Computed values

Si-terminated PtSi(011) slab (axes b < a < c) carrying adsorbed SiH4 | rev-vdW-DF2 (remark: this method missed its lab check) | adsorption energy (negative if bound): -0.22 eV
SiO2 film on the Si(001) substrate in model 2, Si atom (bonded to 1 O at 1.64 Å, 1 H at 1.65 Å and 2 Si at 2.33 to 2.35 Å; bonded to the added H; 2.8 Å into the Si from the interface) at an O vacancy with added H (charge +1; 1.3 Å into the Si from the interface) in a stack | PBEsol ΔSCF on HSE06 geometries (remark: atoms' shifts narrowly missed their lab check; one small model of the interface; the frozen core made Si's shifts 12% too large in test molecules) | core-level Si 2p binding-energy shift (relative to the mean line inside the Si without the defect): 1.72 eV | initial-state part of the Si 2p shift (relative to the mean line inside the Si without the defect): 1.59 eV | final-state (screening) part of the Si 2p shift (relative to the mean line inside the Si without the defect): 0.13 eV
amorphous InGaZnO4 (cooled at 3 K/ps), O atom (bonded to 1 In, 1 Ga and 2 Zn; to 1 In and 2 Zn without the defect; 3.60 Å from the defect) at interstitial H (charge +1; as a hydroxyl; nearest metals Ga at 2.3 Å, Ga at 2.7 Å, In at 2.8 Å, Zn at 2.9 Å and In at 3.0 Å) | r2SCAN meta-GGA (remark: such values missed their lab check; a learned potential made the glass; includes a lasting rearrangement of the glass) | quadrupole coupling C_Q of ¹⁷O: 2.24 MHz | field-gradient asymmetry η: 0.10
gas-phase dissociative ionization e⁻ + ZnMe2(py) → ZnMe(py)⁺ + CH3 + 2 e⁻, py: pyridine | ωB97M-V//ωB97X-D3(BJ) (remark: not checked against measurements) | thermochemical threshold energy at 0 K: 7.75 eV